Calculated properties

compound & symmetry & functional & frequency of the lowest Γ-point optical mode (negative values denote imaginary frequencies) [cm^-1] \\
\hline
Mg2SeTe & P4/mmm & PET-MAD-S 1.6 (machine-learned potential) & -47.86 \\
Ca$_{6}$S$_{2}$Se$_{3}$ & C2/m & MACE-MPA-0 (machine-learned potential) & 91.38 \\